Simulation summary

Formula & Symmetry & System & Method & Remark & Result \\
\hline
Hf0.5Zr0.5O2 (polar orthorhombic Pca2₁) doped with Bi on 12.5% of the cation sublattice and charge-balanced by vacancies on 3.12% of O sites & - & zero external stress, random alloy modelled by one Hf14Zr14Bi4O62 SQS & r2SCAN+rVV10 & - & Z*(Bi), mean 4.56 e; Z*(Hf), mean 5.28 e; Z*(Zr), mean 5.34 e; Z*(O), mean -2.69 e \\
bare Cu(111) & - & reaction [C5H7O2]* + Hf(NEtMe)4 → NEtMe* + [C5H7O2]Hf(NEtMe)3* (Hf(NEtMe)4 = tetrakis(ethylmethylamido)hafnium) at a full inhibitor layer of acetylacetone (enol) (bound by Hacac → C5H7O2* + ½ H2; 2.7 per nm²), less one molecule per cell,, 1.48 nm² cell & rev-vdW-DF2//r2SCAN+rVV10 & not checked against measurements; a product has no bond to the surface, and might desorb & ΔE_r for forming the adsorbed products from the non-interacting reactants -1.87 eV \\
MoO2Cl2 on clean monoclinic HfO2(-111) & - & associative (non-dissociative) adsorption at 0.76 nm⁻² & RPA@PBEsol//r2SCAN+rVV10 & not checked against measurements & E_ads (negative for stable adsorption) -2.79 eV \\
H_i in a-In-Zn-O (In:Zn = 2:1) & - & independent structural model 1 with 168 atoms & HSE06 (relaxed in HSE06) + transition-state theory with r2SCAN prefactors & a learned potential made the glass; the activation energy is too high, to judge by measurements; the highest saddle's energy is only estimated & activation energy of the defect diffusion coefficient, charge +1, 100–400 °C 1.23 eV; log10 of the diffusion pre-exponential factor D_0 in cm²/s, charge state +1, 100 to 400 °C -0.7 \\
amorphous mixed oxide of indium, gallium and zinc in the atomic proportions 5:1:3 & - & O atom (neighbours In at 2.12 Å (which has 5 O), In at 2.13 Å (5 O), In at 2.28 Å (5 O), In at 2.45 Å (5 O); 2.85 Å from the defect) at an O vacancy (charge +1; the missing O was bonded to 2 In, 1 Ga and 1 Zn; nearest metals In at 2.1 Å, Zn at 2.3 Å, In at 2.6 Å, In at 3.2 Å and Ga at 3.2 Å) & LAK on r2SCAN geometries & a learned potential made the glass; it may ionize in a larger cell; this form is never the stable one in HSE06 & local s spin magnetization inside the PAW sphere 0.007 electrons; p contribution to the atom's net spin in its projector augmented-wave (PAW) sphere 0.038 electrons \\
Al-substituted rutile TiO2 with interstitial hydrogen (8-f.u. supercell, 1 Al_Ti, 1 H_i) & - & (110) epilayer commensurately strained on IrO2, most stable atomic arrangement identified, sp. gr. P1 & PBEsol & not checked against measurements & strain energy relative to the unstrained cell 138.4 meV per formula unit; average in-plane stress σ_avg (> 0 for tension) 6.1 GPa; in-plane strain ε_a imposed through the basal lattice constant (tensile > 0) -2.49 %; in-plane misfit strain from the c lattice constant (tensile positive) 7.48 % \\
gaseous Ge(CF3) & - & name: (trifluoromethyl)germanium & binary-encounter-Bethe (BEB) theory on Hartree-Fock orbitals with an ωB97M-V threshold & not checked against measurements & electron-impact TICS at 10 eV 0.313 Å²; electron-impact TICS at 12 eV 0.717 Å²; electron-impact TICS at 15 eV 1.37 Å²; electron-impact TICS at 20 eV 2.38 Å²; electron-impact TICS at 30 eV 4.51 Å²; electron-impact TICS at 50 eV 6.58 Å² \\
bare TiN(100) versus amorphous SiO2 with 4.1 OH per nm² & - & initial uptake of MoCl5 after the inhibitor trimethoxy(propyl)silane (100 Pa; a layer with a one-molecule gap in each cell wherever it stays), precursor at 10 Pa & transition-state theory on r2SCAN+rVV10 (no better than guessing on published processes) & this method missed its lab check on sticking probabilities; first steps on ideal surfaces, not a film's selectivity; one patch of a glass that a learned potential made; the slab has a lower form; this approach missed its lab check on selectivity; uptake on SiO2 may be too low; uptake on TiN(100) may be too high & log₁₀(r(TiN(100))/r(SiO2)), T = 250 °C 1.0; log₁₀(r(TiN(100))/r(SiO2)), T = 400 °C 1.8; log₁₀(r(TiN(100))/r(SiO2)), T = 550 °C 2.2 \\
Ni2Si & Pnma & slip by [010] on (101), between atomic planes 0.77 Å apart, axes b < a < c & r²SCAN & - & slip vector magnitude 3.698 Å \\
gaseous ScCl2(OtBu) & - & - & PBE0-D3(BJ) & - & dipole moment 3.78 D; ε_HOMO -8.42 eV; calculated ΔE_HOMO-LUMO 6.01 eV; E_ZPE 335.9 kJ/mol; S°_298 464 J/(mol K); calculated harmonic wavenumber of the strongest IR absorption band 1083 cm-1 \\
amorphous SiO2 & - & reaction Si-O + NH3 → Si-NH2 + H-O of one molecule with one Si-O bond, lowest found in a search over such bonds & r2SCAN on r2SCAN+rVV10 geometries & barely checked against measurements; a learned potential made the glass; probably about 0.2 eV too low, to judge by coupled cluster on molecules & TS energy (relative to the isolated molecule and bare glass) 0.48 eV \\
a single Rh adatom on Rh(100) & - & - & r2SCAN+rVV10 & - & closest Rh separation at the diffusion saddle point (lowest-barrier hop) 2.35 Å; adatom z coordinate at the saddle point of the easiest hop, with the clean surface's topmost atom at z = 0 1.83 Å; q_Bader at the saddle point of the easiest hop 0.04 e; absolute Hirshfeld spin moment of the adatom at the saddle point of the easiest hop 1.21 μB \\